r2SCAN meta-GGA run on Na2MgGeTe4 in I-4 (remark: doubtful: it relaxed to a cell whose proportions differ from the given one's by over 8%) finished: incompressibility = 19 GPa